First-principles data

Compound; Space group; Functional; Result
AgPb15Zr16O48 (silver lead zirconium oxide); R3, No. 146; DFT (r2SCAN); B_0 105 GPa
TlBS2; R-3m, No. 166; DFT (r2SCAN); "separation between the STH level and the top of the valence band 0.59 eV; stabilisation energy of the self-trapped hole relative to the delocalised hole 0.18 eV"